First-principles data

NdSF (P4/nmm), (100) surface, 5.8 Å film by PBEsol => CBM depth below vacuum 4.77 eV
half-Heusler ZrPdGe (110), 8.6 Å thin film by HISS => CBM depth below vacuum 3.63 eV
AgBr, slab model of the (110) surface, about 14 Å thick, with rubidium in place of the outermost silver by LDA => CBM depth below vacuum 0.70 eV
InGa₂Te₃ (C2/m), 2D sheet, 1-layer slab by vdW-DF-cx => CBM depth below vacuum 3.48 eV
WTiO₄ (100) (P2₁2₁2), 9.3 Å thin film by PBEsol => CBM depth below vacuum 5.09 eV
scheelite SrWO4 (I41/a), (101) surface, 14.8 Å film by HISS => CBM depth below vacuum 0.76 eV
hexagonal Gd2O3 (P-3m1), (11-20) surface, 3.7 Å film by HSE06 => CBM depth below vacuum 1.40 eV [measured: Gd2O3 (Ia-3): electron affinity 2.5 eV]
ordered Hg₀.₅Zn₀.₅S (010) (Pmc2₁), 13.8 Å thin film by vdW-DF-C09 => CBM depth below vacuum 4.42 eV